Simulation summary

HSE06 hybrid DFT gives GaAlF6 [R-3] (temperature: 300) a κ_L,c (300 K, BTE, HSE06) of 10.34 W m-1 K-1.

HSE06 hybrid DFT predicts that hexagonal LiSiC [P6₃/mmc] has a formation energy per atom of -0.12 eV per atom.

Boltzmann equation in r²SCAN+rVV10 gives monoclinic Ta₂SiTe₄ [P2₁/c] (temperature: 300) an average lattice thermal conductivity at 300 K from the Boltzmann transport equation with r2SCAN of 12.19 W m-1 K-1, a lattice thermal conductivity along the least conductive direction at 300 K (dispersion-corrected r2SCAN) of 1.35 W m-1 K-1, a κ_L anisotropy (max/min) at 300 K from the r²SCAN phonon BTE of 13.61, a mean fractional phonon linewidth ⟨Γ/ω⟩ at T = 300 K from vdW-corrected r²SCAN of 0.5 % and a fraction of the phonon thermal conductivity carried by interband tunneling at 300 K (r2SCAN BTE) of 0.72 %.

r2SCAN meta-GGA gives monoclinic CoAlB₂O₆ [P2₁/c] (temperature: 300, grain: 20) a lattice contribution to the c-axis thermal conductivity at 300 K from Boltzmann transport theory at the r2SCAN level of 43.10 W m-1 K-1.